Calculations on the (101̄) surface plane of GeVTe₆ [C2/m, #12] with r²SCAN+rVV10 yield a γ_surf of 0.25 J/m2.
Calculations on the (112) surface plane of TaMnPt₆ [P4/mmm, #123] with r2SCAN yield a γ_surf of 1.98 J/m2.